DFT results

With HSE06, we obtain for Mg on Ga's site next to P on N's site in wurtzite GaN (space group P63mc) (charge 0, spin 1/2, about C3v symmetry, nucleus: Ga with 4 N at 1.94 to 1.95 Å, 4.6 Å from the atom with the most spin, mean of 6 alike) (remark: the isotropic part lacks core polarization) an A_iso(⁶⁹Ga) of -6.87 MHz and a ⁶⁹Ga anisotropic hyperfine parameter b (A∥ = a + 2b) of 0.83 MHz.